Simulation summary

A C atom (in C14H17Ru; bonded to 2 H and C, and to 2 Ru of the surface) of the adsorbed product of the step Ru(EtCp)2 → C14H17Ru* + H* (Ru(EtCp)2 dissociates at a C-H bond of an ethyl's CH3) on Ru(0001) slab with an ordered (2×2) overlayer of O adatoms in threefold hcp positions (¼ monolayer) (areal coverage of 0.99 per square nanometer) was studied in r2SCAN ΔSCF on r2SCAN+rVV10 geometries (remark: not checked against measurements; the product may have lower forms), where its core-level C 1s binding-energy shift (relative to C bonded to H, 2 C and Ru in gaseous Ru(EtCp)2, the lower in binding energy of 2 such, after adding the adsorbate-free surface's work function) equals -1.06 eV, its initial-state part of the C 1s shift (relative to C bonded to H, 2 C and Ru in gaseous Ru(EtCp)2, the lower in binding energy of 2 such, after adding the adsorbate-free surface's work function) equals 1.39 eV and its final-state (screening) part of the C 1s shift (relative to C bonded to H, 2 C and Ru in gaseous Ru(EtCp)2, the lower in binding energy of 2 such, after adding the adsorbate-free surface's work function) equals -2.45 eV.

A C atom (in C9H21O3Ti; bonded to 3 H and C; one of 6 alike) of the adsorbed product of the step O-H* + Ti(OiPr)4 → O-Ti(OiPr)3* + iPrOH on hydroxylated m-HfO$_2$(001) slab with 7.6 bridge-bonded OH per nm² of surface (areal coverage of 0.95 per square nanometer) was studied in HSE06 ΔSCF on r2SCAN+rVV10 geometries (remark: not checked against measurements; the product may have lower forms), where its core-level C 1s binding-energy shift (relative to C bonded to 3 H and C in gaseous Ti(OiPr)4) equals -0.35 eV.

Within PBEsol ΔSCF on r2SCAN+rVV10 geometries, a C atom (bonded to 3 C and Sr; one of 10 alike) of intact adsorbed Sr(C5Me5)2 on α-cristobalite SiO$_2$(101) with 4.9 Q³ silanols/nm² (areal coverage of 0.61 per square nanometer) (remark: not checked against measurements; at best metastable, as a reacted form is lower) is found to have a core-level C 1s binding-energy shift (relative to C bonded to 3 C and Sr in gaseous Sr(C5Me5)2) of -0.69 eV.

A C atom (bonded to H and 2 C; one of 3 alike) of intact adsorbed pyridine on clean (0001) surface of hexagonal La$_2$O$_3$ (areal coverage of 0.83 per square nanometer) was studied in HSE06 ΔSCF on r2SCAN+rVV10 geometries (remark: not checked against measurements; a little less sure, as it converged slowly), where its ΔBE(C 1s) relative to C bonded to H and 2 C in gas-phase pyridine, 3-atom average equals -0.39 eV.